Compound; Space group; Case; expt.; Method; Result
W2Si3C5; P3m1; -; -; DFT-PBEsol; "lattice constant a 3.084 Å; lattice constant c 13.72 Å"
sillimanite (Al2SiO5); Pnma; cadmium dopant on an aluminum site (4-fold site), substitution level 1/8; -; DFT-PBEsol; "lattice constant a 7.637 Å; lattice constant b 5.848 Å; lattice constant c 7.678 Å; mean distance from the doped site to its 4 nearest neighbours 2.086 Å; change in volume per atom 2.387 %"
InGa2AlO6; R3; -; -; DFT-PBE; "lattice constant a 5.123 Å; lattice constant c 13.80 Å"
GeSi4; C2/m; -; -; DFT-PBE; "lattice constant a 6.773 Å; lattice constant b 3.912 Å; lattice constant c 16.10 Å"
Pb4TeSe3; Pm-3m; -; -; DFT-PBEsol; lattice constant a 6.201 Å
MoTaS3Te; P3m1; indium dopant on a tantalum site, substitution level 1/4; -; PBE+D3(BJ); "lattice constant a 3.353 Å; lattice constant c 12.33 Å; mean distance from the doped site to its 6 nearest neighbours 2.600 Å; change in volume per atom 2.539 %"
Si; R-3m; P substituting for Si, under -2% of biaxial strain in the (111) plane, 3.12% P; -; DFT-PBEsol; "lattice constant a 3.766 Å; lattice constant c 9.498 Å; mean distance from the doped site to its 4 nearest neighbours 2.313 Å; change in volume per atom -0.075 %"
ZnCdMg4O6; P-3m1; lithium dopant on a zinc site, substitution level 1/4; -; DFT-PBEsol; "lattice constant a 3.033 Å; lattice constant c 15.00 Å; mean distance from the doped site to its 6 nearest neighbours 2.167 Å; change in volume per atom -0.556 %"
GaAl3B2As6; P1; -; -; DFT-PBE; "lattice constant a 3.825 Å; lattice constant b 6.678 Å; lattice constant c 10.20 Å; density 4.268 g/cm³; mean distance to the nearest neighbour 2.253 Å; mean distance from Ga to its 4 nearest neighbours 2.447 Å"
In2ScAlN4; Pm; O substituting for N (next to 3 In and 1 Sc), 12.5% O; -; DFT-PBEsol; "lattice constant a 5.904 Å; lattice constant b 3.378 Å; lattice constant c 5.917 Å; mean distance from the doped site to its 4 nearest neighbours 2.131 Å; change in volume per atom 1.000 %"
Ta; Im-3m; -; a = 3.3 Å (bcc, 298 K); DFT-PBE; lattice constant a 3.317 Å
stannite SnCdCu2S4; I-42m; -; a = 5.586, c = 10.834 Å (stannite, 300 K); DFT-PBEsol; "lattice constant a 5.536 Å; lattice constant c 10.84 Å"